Task: estimate the HSE result for interstitial hydrogen near the interface between amorphous Al2O3 and the underlying amorphous InGaZn4O7 (3.9 Å from interface 1 in a-Al2O3, bonded to 1 O for q = +1 and to 2 Al for q = -1) (remark: one site in one model; a metastable level; this method missed its lab check; includes rebonding).
Answer: vertical level above valence band of amorphous InGaZn4O7 (charge -1 to 0) 0.10 eV, relaxation energy after the vertical transition (charge -1 to 0) 1.68 eV and mass-weighted displacement ΔQ between the charge states (0/-1) 5.4 amu^½ Å

Q: What does rev-vdW-DF2 give for the band of the symmetric C-H stretch of CH3 bonded to N (3 modes per cell) at the reacting site after the step O-H* + Hf(NEtMe)4 → O-Hf(NEtMe)3* + HNEtMe on amorphous SiO2 with 4.1 OH/nm² (1.5 nm² surface cell) (remark: not checked against measurements; one small patch, and a learned potential made the glass; the product may have lower forms)?
A: The infrared intensity (per cell, field normal to the surface) is 80 km/mol.

Q: What does ωB97M-V/SMD//B3LYP-D4 give for the third intermediate in the aqueous cleavage of the Ge-O bond of GeCl(OH)2-OGeH3 (a cluster model of GeO2) by F⁻ (3 further explicit waters, etchant at 1 mol/L, associative path; at this point: adduct)?
A: The Ge-O Wiberg bond order (bond to the leaving group) is 0.36, the intrinsic atomic orbital charge on the central Ge is 1.61 e, the intrinsic atomic orbital charge on the leaving O is -0.79 e and the Ge-F Wiberg bond order (new bond) is 0.49.

Task: estimate the r²SCAN result for interstitial Ar in Ta3N5 (space group Cmcm).
Answer: Bader charge of the Ar atom (defect charge 0) -0.09 e